| crystal | system | functional | result |
|---|---|---|---|
| first intermediate in the aqueous cleavage of the Si-O bond of SiF3-OAl(OH)3⁻ (a cluster model of a silicate of Al) by HF | 3 further explicit waters, etchant at 1 mol/L, associative path; at this point: adduct | B3LYP-D4/C-PCM | r(Si–O_leaving) 1.610 angstrom |
| first transition state in the aqueous cleavage of the Si-O bond of Si(OSiH3)3-OSiH3 (a cluster model of SiO2) by HF with H3PO4 | 3 further explicit waters, etchant at 1 mol/L, its parts already together, associative path; at this point: Si-F forms and H transfer | B3LYP-D4/C-PCM | r(Si–O_leaving) 1.709 angstrom; imaginary-mode frequency ν<sub>i</sub> (magnitude) 152 cm⁻¹; internuclear distance of the nascent Si–F bond 2.086 angstrom; angle between the forming bond and the leaving-group bond 179 degrees |
| first intermediate in the aqueous cleavage of the Si-O bond of Si(NH2)3-OSiH3 (a cluster model of silicon oxynitride) by water (helped by NH3) | 3 further explicit waters, etchant at 1 mol/L, associative path; at this point: adduct | B3LYP-D4/C-PCM | r(Si–O_leaving) 1.788 angstrom |
| third transition state in the aqueous cleavage of the Si-O bond of SiF3-OGa(OH)2(H2O) (a cluster model of a silicate of Ga) by acid hydrolysis with H3O⁺ | 3 further explicit waters, etchant at 1 mol/L, associative path; at this point: 2 H transfers | B3LYP-D4/C-PCM | r(Si–O_leaving) 1.655 angstrom; imaginary-mode frequency ν<sub>i</sub> (magnitude) 406 cm⁻¹ |
| third transition state in the aqueous cleavage of the Si-O bond of Si(NH2)(OH)2-OSiH3 (a cluster model of silicon oxynitride) by H2F3⁻ | 3 further explicit waters, etchant at 1 mol/L, associative path; at this point: H transfer | B3LYP-D4/C-PCM | r(Si–O_leaving) 1.859 angstrom; imaginary-mode frequency ν<sub>i</sub> (magnitude) 82 cm⁻¹ |
| first transition state in the aqueous cleavage of the Si-O bond of Si(CH3)(OH)2-OSiH3 (a cluster model of a low-k organosilicate) by F⁻ | 4 further explicit waters, etchant at 1 mol/L, associative path; at this point: Si-F forms | B3LYP-D4/C-PCM | r(Si–O_leaving) 1.691 angstrom; imaginary-mode frequency ν<sub>i</sub> (magnitude) 120 cm⁻¹; internuclear distance of the nascent Si–F bond 2.136 angstrom; angle between the forming bond and the leaving-group bond 172 degrees |
| fourth transition state in the aqueous cleavage of the Si-O bond of SiF3-OAl(OH)3⁻ (a cluster model of a silicate of Al) by water (helped by H3PO4) | 3 further explicit waters, etchant at 1 mol/L, associative path; at this point: H transfer | B3LYP-D4/C-PCM | r(Si–O_leaving) 1.791 angstrom; imaginary-mode frequency ν<sub>i</sub> (magnitude) 654 cm⁻¹ |
| first intermediate in the aqueous cleavage of the Si-O bond of Si(OH)2F-OH by HF2⁻ with NH4⁺ | 3 further explicit waters, etchant at 1 mol/L, its parts already together, associative path; at this point: adduct | B3LYP-D4/C-PCM | r(Si–O_leaving) 1.687 angstrom |
| first transition state in the aqueous cleavage of the Si-O bond of Si(CH3)(OH)2-OH (a cluster model of a low-k organosilicate) by water | 3 further explicit waters, in pure water, associative path; at this point: Si-O forms and 2 H transfers | B3LYP-D4/C-PCM | r(Si–O_leaving) 1.724 angstrom; imaginary-mode frequency ν<sub>i</sub> (magnitude) 716 cm⁻¹; internuclear distance of the nascent Si–O bond 1.856 angstrom; angle between the forming bond and the leaving-group bond 88 degrees |
| the intermediate in the aqueous cleavage of the Si-O bond of Si(OH)-O at a corner of the cube Si8O12, whose other corners bear H (a cluster model of SiO2) by F⁻ | 3 further explicit waters, etchant at 1 mol/L, associative path; at this point: adduct | B3LYP-D4/C-PCM | r(Si–O_leaving) 1.679 angstrom; Si–F bond distance (new bond) 1.747 angstrom; bond angle between the newly attached and departing groups 88 degrees |
| intermediate in the aqueous cleavage of the Si-O bond of Si(CH3)2-O in the ring Si(CH3)2O(SiH2O) (a cluster model of a low-k organosilicate) by acid hydrolysis with H3O⁺ | 3 further explicit waters, etchant at 1 mol/L, associative path; at this point: adduct | B3LYP-D4/C-PCM | r(Si–O_leaving) 1.742 angstrom |
| the first transition state in the aqueous cleavage of the Si-O bond of Si(OSiH3)(OH)2-OSiH3 (a cluster model of SiO2) by HF2⁻ | 1 further explicit water, etchant at 1 mol/L, associative path; at this point: Si-F forms | B3LYP-D4/C-PCM | r(Si–O_leaving) 1.648 angstrom; imaginary-mode frequency ν<sub>i</sub> (magnitude) 103 cm⁻¹; internuclear distance of the nascent Si–F bond 2.081 angstrom; angle between the forming bond and the leaving-group bond 83 degrees |
| the gas-phase protolysis SiH(CH3)3 + CH3C(O)OH → Si(CH3)3(OC(CH3)(O)) + H2 | - | ωB97X-D3(BJ) | newly formed Si–O bond distance in product 1 1.71 angstrom; Mayer bond order (MBO) of the newly formed Si–O bond in the first product 1.00; Hirshfeld charge of Si in the first product 0.45 e; length of the new H-H bond in the second product 0.76 angstrom; H–H Mayer bond order (newly formed bond, second product) 1.00 |
| eighth transition state in the aqueous cleavage of the Si-O bond of Si(NH2)2(OH)-OSiH3 (a cluster model of silicon oxynitride) by H3PO4 with H3O⁺ | 3 further explicit waters, etchant at 1 mol/L, its parts already together, associative path; at this point: Si-O breaks | B3LYP-D4/C-PCM | r(Si–O_leaving) 2.434 angstrom; imaginary-mode frequency ν<sub>i</sub> (magnitude) 93 cm⁻¹ |
| first transition state in the aqueous cleavage of the Si-O bond of Si(OH)3-OH by water | 1 further explicit water, in pure water, associative path; at this point: Si-O forms | B3LYP-D4/C-PCM | r(Si–O_leaving) 1.666 angstrom; imaginary-mode frequency ν<sub>i</sub> (magnitude) 92 cm⁻¹; internuclear distance of the nascent Si–O bond 2.188 angstrom; angle between the forming bond and the leaving-group bond 82 degrees |
| the second transition state in the aqueous cleavage of the Si-O bond of Si(CF3)(OH)2-OSiH3 (a cluster model of a low-k film or a silane's monolayer) by OH⁻ | 3 further explicit waters, etchant at 1 mol/L, associative path; at this point: Si-O breaks | B3LYP-D4/C-PCM | r(Si–O_leaving) 2.410 angstrom; imaginary-mode frequency ν<sub>i</sub> (magnitude) 144 cm⁻¹ |
| second intermediate in the aqueous cleavage of the Si-O bond of Si(OH)3-OPO(OH)2 (a cluster model of phosphosilicate glass) by H2F3⁻ | 3 further explicit waters, etchant at 1 mol/L, associative path; at this point: adduct | B3LYP-D4/C-PCM | r(Si–O_leaving) 1.807 angstrom; Si–F bond distance (new bond) 1.713 angstrom; bond angle between the newly attached and departing groups 175 degrees |